Computed values

Crystal & Case & Method & Si-N Wiberg bond order (bond to the leaving group) & Intrinsic atomic orbital charge on the central Si [e] & Intrinsic atomic orbital charge on the leaving N [e] \\
\hline
fourth intermediate in the aqueous cleavage of the Si-N bond of Si(NH2)2(OH)-NH2 (a cluster model of silicon nitride) by H3PO4 with H3O⁺ & 3 further explicit waters, etchant at 1 mol/L, its parts already together, associative path; at this point: adduct & ωB97M-V/SMD//B3LYP-D4 & 0.46 & 1.78 & -0.75 \\